Simulation summary

Mn3Cr5Fe3Si5 [R3m] (biaxial ε∥ = +1.5%, (0001) plane) was studied in DFT (r2SCAN) (remark: doubtful), where its spin polarization P close to the Fermi level equals 23.01 %, its highest spin moment of any atom equals 3.064 Bohr magnetons, its E_strained − E_unstrained equals 41.43 meV/atom and its average in-plane stress (σxx + σyy)/2 (tensile > 0) equals 1.139 GPa.
Within r²SCAN+rVV10, VSn2S3Te2Se [Cm] is found to have a spin polarization P close to the Fermi level of 33.51 % and a highest spin moment of any atom of 1.449 Bohr magnetons.
Within DFT (LDA), Ba2CoB2O6 [R-3m] (biaxial ε∥ = +3.6%, (0001) plane) is found to have a spin polarization P close to the Fermi level of -99.96 % and a highest spin moment of any atom of 2.516 Bohr magnetons.
FeCo4Pd8 [C2/m] (pressurized to 8 GPa) was studied in DFT-PBEsol, where its spin polarization P close to the Fermi level equals -61.55 % and its highest spin moment of any atom equals 3.007 Bohr magnetons.